| Formula | Symmetry | System | Functional | Remark | Result |
|---|---|---|---|---|---|
| θ-Al2O3 | - | hafnium-for-aluminum substitution, charge 0, spin 1/2, on the Al site with 6 O at a mean 1.93 Å, about Cs symmetry, nucleus: O with 2 Al at 1.76 to 1.81 Å and 1 Hf at 2.04 Å, 2.04 Å from the atom with the most spin, mean of 2 alike | DD-PBE0 on HSE06 geometries | - | ¹⁷O hyperfine coupling (Axx + Ayy + Azz)/3 -27.2 MHz; axial component of the ¹⁷O hyperfine tensor, (A∥ − A_iso)/2 -8.31 MHz; e²qQ/h for ¹⁷O -1.40 MHz; net spin within the atom's Voronoi cell 0.078 electrons |
| ordered Hf0.5Zr0.5O2 | #7 | silicon-for-hafnium substitution adjacent to a gallium-for-hafnium substitution, polar orthorhombic phase, Hf and Zr in alternate (001) planes, charge 0, spin 1/2, about C1 symmetry, nucleus: O with 1 Si at 1.91 Å, 1 Hf at 2.10 Å, 1 O at 2.17 Å and 1 Zr at 2.23 Å, 2.17 Å from the atom with the most spin | DD-PBE0 on HSE06 geometries | a lower, rearranged state exists | ¹⁷O hyperfine coupling (Axx + Ayy + Azz)/3 -59.5 MHz; axial component of the ¹⁷O hyperfine tensor, (A∥ − A_iso)/2 -46.5 MHz; e²qQ/h for ¹⁷O -3.36 MHz; net spin within the atom's Voronoi cell 0.277 electrons |
| bixbyite Y2O3 | - | germanium-for-yttrium substitution adjacent to a fluorine-for-oxygen substitution, charge -1, spin 1/2, on the Y site with 6 O at a mean 2.28 Å, about C1 symmetry, nucleus: O with 3 Y at 2.18 to 2.20 Å, 3.18 Å from the atom with the most spin | PBEsol on HSE06 geometries | - | ¹⁷O hyperfine coupling (Axx + Ayy + Azz)/3 -9.55 MHz; axial component of the ¹⁷O hyperfine tensor, (A∥ − A_iso)/2 -2.55 MHz; e²qQ/h for ¹⁷O 0.75 MHz; net spin within the atom's Voronoi cell 0.026 electrons |
| ferroelectric orthorhombic HfO2 | - | interstitial hydrogen atom adjacent to a nitrogen-for-oxygen substitution, charge +1, spin 1/2, on the O site with 3 Hf at a mean 2.10 Å, about C1 symmetry, nucleus: O with 3 Hf at 2.08 to 2.18 Å, 1 H at 2.31 Å and 1 N at 2.37 Å, 2.37 Å from the atom with the most spin | r²SCAN on HSE06 geometries | this charge is never the stable one; the electron may be partly the host's own; in a test radical the isotropic part was over 25% off the all-electron value | ¹⁷O hyperfine coupling (Axx + Ayy + Azz)/3 -54.0 MHz; axial component of the ¹⁷O hyperfine tensor, (A∥ − A_iso)/2 -36.2 MHz |
| α-quartz SiO2 | P3221 | Al on Si's site next to S on O's site, charge 0, spin 1/2, about C1 symmetry, nucleus: O with 2 Si at 1.62 Å, 3.11 Å from the atom with the most spin | DD-PBE0 on HSE06 geometries | - | ¹⁷O hyperfine coupling (Axx + Ayy + Azz)/3 -10.6 MHz; axial component of the ¹⁷O hyperfine tensor, (A∥ − A_iso)/2 -2.72 MHz; e²qQ/h for ¹⁷O -5.49 MHz; net spin within the atom's Voronoi cell 0.020 electrons |
| magnesium oxide MgO | - | titanium-for-magnesium substitution adjacent to a sodium-for-magnesium substitution, charge 0, spin 1/2, about Cs symmetry, nucleus: O with 1 Ti at 2.07 Å and 5 Mg at 2.12 to 2.18 Å, 2.07 Å from the atom with the most spin | DD-PBE0 on HSE06 geometries | - | ¹⁷O hyperfine coupling (Axx + Ayy + Azz)/3 1.80 MHz; axial component of the ¹⁷O hyperfine tensor, (A∥ − A_iso)/2 0.36 MHz; e²qQ/h for ¹⁷O -0.43 MHz; net spin within the atom's Voronoi cell -0.001 electrons |
| zircon-type HfSiO4 | - | manganese-for-hafnium substitution, charge +1, spin 2, about Cs symmetry, nucleus: O with 1 Si at 1.57 Å and 1 Hf at 2.07 Å, 2.74 Å from the atom with the most spin | PBEsol on HSE06 geometries | the ground state is unsure | ¹⁷O hyperfine coupling (Axx + Ayy + Azz)/3 -4.86 MHz; axial component of the ¹⁷O hyperfine tensor, (A∥ − A_iso)/2 -7.17 MHz; e²qQ/h for ¹⁷O 3.54 MHz; net spin within the atom's Voronoi cell 0.178 electrons |
| monoclinic ZrO2 | #14 | chromium-for-zirconium substitution, charge 0, spin 1, about C1 symmetry, nucleus: O with 1 Cr at 1.88 Å and 2 Zr at 2.08 Å, 1.88 Å from the atom with the most spin | r²SCAN on HSE06 geometries | in a test radical the isotropic part was over 25% off the all-electron value | ¹⁷O hyperfine coupling (Axx + Ayy + Azz)/3 -1.42 MHz; axial component of the ¹⁷O hyperfine tensor, (A∥ − A_iso)/2 2.79 MHz |